bare molybdenum(110), reaction Hf(NMe2)4 → Hf(NMe2)3* + NMe2* (Hf(NMe2)4 = tetrakis(dimethylamido)hafnium) at a full inhibitor layer of butylphosphonic acid (bound by BuPO3H2 → PC4H10O3* + ½ H2; 5.9 per nm²), less one molecule per cell,, 1.54 nm² cell, gas at 10 Pa / transition-state theory on r²SCAN+rVV10 (remark: not checked against measurements; a structure isn't fully relaxed; a surface atom is drawn up, over an unknown barrier; from a constrained structure, not a true saddle; the final products' energy is unknown; the inhibitors move aside, over an unknown barrier; the reference layer relaxed to a lower form; with estimated vibrations) / log10(net TOF / s⁻¹) at 150 °C, without competing reactions -108.9 / log10(net TOF / s⁻¹) at 250 °C, without competing reactions -89.3 / log10(net TOF / s⁻¹) at 350 °C, without competing reactions -76.0
polar orthorhombic (Pca21) HfO2 with Ce on 12.5% of the cation sites, with the dopants filling adjacent cation planes in turn, normal to the polar phase's b axis, stress-free, Hf28Ce4O64 cell / DFT-r2SCAN / a-axis lattice constant 5.285 Å / b lattice parameter 5.090 Å / unit-cell edge c 5.119 Å
H⁺ release from aqueous [In(C<sub>2</sub>O<sub>4</sub>)(H<sub>2</sub>O)<sub>4</sub>]⁺ to form dissolved [In(C<sub>2</sub>O<sub>4</sub>)(OH)(H<sub>2</sub>O)<sub>3</sub>], ligand, in any protonation state: oxalate / ωB97M-V/C-PCM//B3LYP-D4 with no outer waters and a literature proton hydration energy (remark: the same calculation in ωB97M-V/SMD missed its lab check) / acid ionization constant (pK_a) at 25 °C -5.3
alpha-YC<sub>2</sub>, r2SCAN structure / LAK / Sharvin conductance per unit area through the (001) plane 0.825 ×10¹⁵ S/m² / Sharvin conductance per unit area through the (100) plane 0.653 ×10¹⁵ S/m² / Sharvin conductance per unit area through the (110) plane 0.601 ×10¹⁵ S/m² / Sharvin conductance per unit area through the (101) plane 0.706 ×10¹⁵ S/m² / Sharvin conductance per unit area through the (111) plane 0.644 ×10¹⁵ S/m²
gas-phase dissociation BMe2(StBu)⁺ → BMe(StBu) + CH3⁺ / ωB97M-V//ωB97X-D3(BJ) (remark: not checked against measurements) / energy of dissociation at 0 K 5.43 eV
amorphous InGaZnO4 of low density (4.75 g/cm³), In atom (bonded to 5 O at 2.03 to 2.20 Å), defect-free, quenched sample 7 / HSE06 on r²SCAN geometries (remark: such values missed their lab check, which had only other elements; a learned potential made the glass) / QCC C_Q for In-115 173 MHz
amorphous In-Ga-Zn-O (In:Ga:Zn = 2:1:2), O atom (neighbours Ga at 2.00 Å (which has 5 O), Zn at 2.15 Å (5 O), In at 2.16 Å (4 O), In at 2.44 Å (6 O); 3.36 Å from the defect) at an O vacancy (charge +1; the missing O was bonded to 3 In and 1 Zn; nearest metals In at 2.0 Å, Zn at 2.1 Å, In at 2.2 Å, In at 2.6 Å and Zn at 3.6 Å) / LAK on r²SCAN geometries (remark: a learned potential made the glass; this form is never the stable one in HSE06) / s-projected atomic spin population (PAW sphere) 0.004 electrons / n<sub>p</sub>↑ − n<sub>p</sub>↓ within the atomic PAW sphere 0.044 electrons
(0 1 -1)/(1 5 -6) asymmetric tilt grain boundary with a 8.9° misorientation about [111] in fcc Rh / DFT-PBEsol (remark: not checked against measurements; a lower structure may exist) / grain boundary energy per unit area 1.24 J m⁻²
perovskite YAlO3, stress-free, space group Pnma / r²SCAN+rVV10 (remark: not checked against measurements) / average distance from Y to its bonded neighbors 2.368 Å / smallest nearest-neighbor distance around Y 2.250 Å / effective number of nearest neighbors around Y 7.5 / maximum displacement of yttrium atoms from their ideal sites 0.28 Å / average distance from Al to its bonded neighbors 1.902 Å / smallest nearest-neighbor distance around Al 1.893 Å
amorphous In-Ga-Zn-O (In:Ga:Zn = 3:1:2), In atom (bonded to 7 O; to 6 O without the defect; 2.64 Å from the defect) at interstitial H (charge -1; as a hydroxyl; nearest metals Ga at 2.4 Å, In at 2.6 Å, Zn at 2.7 Å, In at 2.7 Å and In at 2.9 Å) / DFT-r2SCAN (remark: such values missed their lab check, which had only other elements; a learned potential made the glass; metals trap two of the electrons, and in HSE06 such forms are almost never as stable as charge +1; includes a lasting rearrangement of the glass; the sign means little, as η is near 1) / QCC C_Q for In-115 -267 MHz / electric-field-gradient (EFG) asymmetry η 0.93
clean Si(001)-2×1, calculated in a cell of four dimers, reaction Ge2H6(g) → GeH3* + GeH3* (dissociative adsorption; the two halves go to facing atoms of two dimer rows) at whichever two nearby dimer atoms give the lowest path (bare Si and bare Si), 1.18 nm² cell / r²SCAN+rVV10 (remark: a state with two lone dangling bonds may have a lower, spin-polarized form; its electronic state is in doubt) / length of the shorter of the two newly formed Ge–Si bonds in the product 2.38 Å / newly formed Ge-Si bond length in the product (longer of two) 2.38 Å
TiN(001)–amorphous HfO<sub>2</sub>–TiN(001) junction with O added at an areal density of 5.2 nm⁻², O atom (bonded to 1 H at 0.97 Å, 1 Ti at 2.00 Å and 1 Hf at 2.39 Å; bonded to the added H; 2.1 Å into the amorphous HfO2 from the electrode's outer plane) at interstitial H (2.4 Å into the amorphous HfO2 from the electrode's outer plane) in a stack / DFT-r2SCAN (remark: one small model of the interface; the stack has a lower, rebuilt form) / ground-state Bader charge of O -1.25 e / number of extra electrons on the core-ionised atom in bands within approximately 1 eV of the Fermi level 0.00
2H-WS2 (P63/mmc) with As on 1.56% of the S sites (5.7×10²⁰ cm⁻³), bulk layered crystal, periodic array of neutral dopants, at the undoped r2SCAN+rVV10 lattice, no spin-orbit coupling / HSE06 on r²SCAN+rVV10 geometries (remark: this method missed its lab check) / conductivity effective mass along c for the undoped host with rigid bands at the same hole concentration 0.861 m_e / optical (conductivity) effective mass of holes normal to the c axis (undoped host, RBA, same carrier density) 0.659 m_e
clean Si-Co-Si trilayer-terminated CoSi<sub>2</sub>(111), C atom (in C4H10AlO; bonded to 3 H and C; one of 2 alike) of reacted AlMe2(OiPr) (split into C4H10AlO (on Co and Si) and CH3 (on Si)), coverage 0.91 per nm² / r²SCAN ΔSCF on r²SCAN+rVV10 geometries (remark: its lab check passed, but had no case like this; other products may be lower; the hole is probably overscreened in this small cell) / C 1s binding energy (referenced to the Fermi level, calibrated to one measured line) 285.16 eV
CH<sub>2</sub>CH adsorbed on δ-Ni<sub>2</sub>Si(100) (b < a < c setting) with Ni termination / rev-vdW-DF2 / smallest bond length between C of the adsorbate and Si of the surface 1.88 Å / smallest bond length between C of the adsorbate and Ni of the surface 2.04 Å / longest carbon-hydrogen bond length in the adsorbate 1.10 Å / C–C bond length in the adsorbate 1.40 Å
methylated amorphous SiO<sub>2</sub> with 2.8 Si-CH<sub>3</sub>/nm² and 1.4 OH/nm² (model of SiOCH), reaction O-H* + AlMe2(OiPr) → O-AlMe(OiPr)* + CH4 (AlMe2(OiPr) = isopropoxodimethylaluminium), 1.45 nm² cell / ωB97M-V//r²SCAN+rVV10 (remark: r2SCAN+rVV10 missed its lab check on barriers; one patch of a glass that a learned potential made; the slab may have a lower form) / ΔE‡ (from the adsorbed state) 0.94 eV / ΔE‡ relative to the separated reactants -0.64 eV
Pca2_1 HfO<sub>2</sub> (101) slab in vacuum (8 cation layers), polar axis c, with 5 H2O taken up on each face per 36 Å² cell / LDA on r²SCAN+rVV10 geometries (remark: not checked against measurements) / energy of the parent bulk crystal relative to the bulk monoclinic (P21/c) phase 48.6 meV per cation
ordered Hf<sub>0.5</sub>Zr<sub>0.5</sub>O<sub>2</sub> in Pc, copper incorporated on the hafnium sublattice, polar orthorhombic phase, Hf and Zr in alternate (001) planes, charge -1, spin 1, about C1 symmetry, nucleus: Cu with 5 O at 1.93 to 2.09 Å, part of the defect and with the most spin / DD-PBE0 on HSE06 geometries (remark: transition-metal guests' couplings missed their lab check; much of the isotropic part may be the PAW potential's error; the orbital term is left out, and may be large) / isotropic hyperfine coupling constant a<sub>iso</sub> for ⁶³Cu -272 MHz
anatase TiO<sub>2</sub> in I4<sub>1</sub>/amd, cobalt incorporated on the titanium sublattice, in its lowest form at each charge / DD-r²SCAN (remark: the supercell may bias an open shell's anisotropy; not checked against measurements) / slope of defect formation energy vs. (001) biaxial tensile strain, charge state -1, Fermi level at VBM -54 meV/% / lowest slope of formation energy vs. tensile strain among defect orientations, uniaxial stress along [100], charge -1, Fermi level at the valence band maximum -37 meV/% / max. dE_f/dε over orientations (uniaxial stress ∥ [100], tensile ε > 0, q = -1, E<sub>F</sub> = E<sub>VBM</sub>) -7 meV/%
tetragonal (P42/nmc) ZrO2 with Al on 6.25% of the cation sites and compensating vacancies on 1.56% of the O sites, with the dopants filling adjacent cation planes in turn, normal to the polar phase's b axis, stress-free, Zr30Al2O63 cell / r²SCAN+rVV10 (remark: this method missed its lab check) / orientationally averaged static dielectric constant, clamped cell 34.4 / lowest principal static dielectric constant at constant strain 24.8 / intermediate principal static dielectric constant (strain-clamped) 37.8 / largest principal static dielectric constant at fixed strain 40.5
TiN in Fm-3m, dissolved Co, rich limits set by the pure elements or spontaneous vacancies, ignoring other compounds / PBEsol on r²SCAN geometries (remark: the same calculation in r2SCAN missed its lab check) / activation energy for Ti-vacancy-mediated diffusion at equilibrium under Ti-rich conditions, referenced to the most stable site 5.93 eV / equilibrium activation energy Q for diffusion via N vacancies in the Ti-rich limit, measured from its lowest-energy site 2.51 eV / equilibrium activation energy Q for diffusion via Ti vacancies in the N-rich limit, measured from its lowest-energy site 3.07 eV / activation energy for N-vacancy-mediated diffusion at equilibrium under N-rich conditions, referenced to the most stable site 9.81 eV
gaseous AsO2I, name: iododioxoarsenic / ωB97M-V//ωB97X-D3(BJ) (remark: not checked against measurements; probably a little low, as the bonds to iodine come out too short) / VEA 1.72 eV / first VDE of the corresponding monoanion 3.97 eV
4H-SiC, platinum incorporated on the silicon sublattice, on the hexagonal site of Si, net spin 1 μB at charge +1 and 2 μB at charge 0 / HISS (remark: the spin is unsure; such values missed their lab check) / reorganization energy in charge state +1, from the optimized geometry of charge state 0 0.32 eV / Huang–Rhys factor in charge state +1, starting from the geometry of charge state 0 5.2 / effective phonon energy at charge +1, +1/0 configuration coordinate 51 meV / reorganization energy in charge state 0, from the optimized geometry of charge state +1 0.33 eV / Huang–Rhys factor in charge state 0, starting from the geometry of charge state +1 5.2 / effective phonon energy at charge 0, +1/0 configuration coordinate 54 meV
MoNCl<sub>4</sub>* → MoCl<sub>4</sub>* + N* on the Mo/N-terminated β-Mo<sub>2</sub>N(001) surface / harmonic transition-state theory on rev-vdW-DF2 (remark: this method missed its lab check on barriers; the program warned about an electronic state; a much lower path may exist) / log10 of the forward rate constant in s⁻¹ at 200 °C -3.8 / log10 of the forward rate constant in s⁻¹ at 300 °C -0.9 / log10 of the forward rate constant in s⁻¹ at 400 °C 1.1 / 300 °C reverse rate constant per site at unit coverages, log10(k/s⁻¹) -8.7
reaction H<sub>2</sub>O + Si(OH)(OSiH<sub>3</sub>)(NHSiH<sub>3</sub>)<sub>2</sub> → SiH<sub>3</sub>(OH) + Si(OH)<sub>2</sub>(NHSiH<sub>3</sub>)<sub>2</sub> in aqueous solution, undissociated molecules at 1 mol/L in pure water, no explicit solvent / LC-ωPBE-D3(BJ)/SMD//B3LYP-D4 (remark: checked against only a few measurements) / G(products) − G(reactants) at 25 °C 12.2 kJ mol⁻¹
Cu<sub>2</sub>GeS<sub>3</sub> in Imm2, r2SCAN structure, axes a < c < b / DFT-r2SCAN (remark: its Fermi surface is small, so slight doping could change this greatly; it has a gap, or nearly one, in some functional, so may be no metal) / product of bulk resistivity and electron mean free path for current along a, with constant mean free path 342 ×10⁻¹⁶ Ω m² / (ρ₀λ)_b, constant mean free path 1470 ×10⁻¹⁶ Ω m² / ρ₀λ product along c (constant mean free path approximation) 994 ×10⁻¹⁶ Ω m² / ρ×λ figure of merit (constant mean free path, from the isotropic average of the conductivity tensor) 651 ×10⁻¹⁶ Ω m²
amorphous In-Ga-Zn oxide (In:Ga:Zn = 2:1:1), Zn atom (bonded to 3 O and 1 H; to 4 O without the defect; 1.73 Å from the defect) at interstitial H (charge -1; as H on metal; nearest metals Zn at 1.6 Å, Zn at 1.7 Å, In at 2.6 Å, Ga at 2.9 Å and Zn at 3.2 Å) / DFT-r2SCAN (remark: not checked against measurements; a learned potential made the glass; usually not the lowest form at this charge; includes a lasting rearrangement of the glass; without the cell's charged background, about 0.2 eV higher per unit of positive charge; with the core hole its sign may differ) / initial-state Zn 1s core-level shift (CLS) from the mean Zn binding energy in the defect-free film 0.61 eV / initial-state chemical shift of the Zn 1s XPS binding energy from the same atom's defect-free value 0.55 eV
Si-substituted InGaZnO<sub>4</sub> (R3m, 25% of the Ga sublattice, 3.1×10²¹ cm⁻³), crystal with Ga and Zn in separate layers, periodic array of neutral dopants, at the undoped r2SCAN lattice, no spin-orbit coupling / DFT-r2SCAN (remark: the same calculation in HSE06 missed its lab check) / calculated change in E<sub>g</sub> on adding as many electrons to the undoped host in jellium -0.003 eV / increase in the absorption threshold energy on adding the same number of electrons to the undoped host in jellium 1.999 eV / optical effective mass m*<sub>opt</sub> of the dopant-free host with as many extra electrons and a uniform neutralizing background 0.656 m_e / unscreened plasma frequency of the undoped host with the same number of electrons in a jellium background 2.54 eV
a 6-atom Cu cluster on bare θ-TaN(0001), ending in Ta, lowest form found, unreacted with the surface / RPBE (remark: the same calculation in r2SCAN+rVV10 missed its lab check; a larger cell may hold a lower, longer shape) / cluster binding energy per atom vs. separated adatoms on the surface (positive = bound) 0.12 eV / energy required to detach a single atom from the cluster onto the bare surface as an isolated adatom 0.17 eV / excess energy per atom relative to the bulk metal -0.38 eV / E<sub>b</sub>/n relative to isolated gas-phase atoms (positive = bound) 3.42 eV / energy cost of dividing into two surface-bound clusters with 4 and 2 atoms 0.30 eV / energy cost of dividing into two surface-bound clusters with 3 and 3 atoms 0.29 eV
one Hf atom on a free-standing octahedral (1T) HfS<sub>2</sub> monolayer missing one S atom from its upper face / RPBE on r²SCAN+rVV10 geometries (remark: the same calculation in r2SCAN+rVV10 missed its lab check) / saddle-point energy for passing through, measured from the free-atom limit -2.16 eV / E<sub>TS</sub> for penetration vs. adatom on the pristine sheet 2.03 eV
amorphous In-Ga-Zn oxide (In:Ga:Zn = 1:1:4), Ga atom (with a share of the trapped electrons; neighbours O at 1.81, 1.87 and 1.88 Å; nearest metal Ga at 2.71 Å; 1.64 Å from the defect) at an O vacancy (charge 0; the missing O was bonded to 2 Ga and 1 Zn; nearest metals Ga at 1.4 Å, Ga at 1.6 Å, Zn at 1.7 Å, Ga at 3.1 Å and Ga at 3.5 Å) / HSE06 ΔSCF on r²SCAN geometries (remark: not checked against measurements; a learned potential made the glass) / Ga 2p BE shift vs. mean Ga BE of the defect-free film -0.20 eV
amorphous Ga2O3, O atom (bonded to 3 Ga at 1.79 to 2.22 Å), defect-free, quenched sample 2 / r²SCAN with semicore states (remark: such values missed their lab check; a learned potential made the glass) / ¹⁷O C_Q 5.76 MHz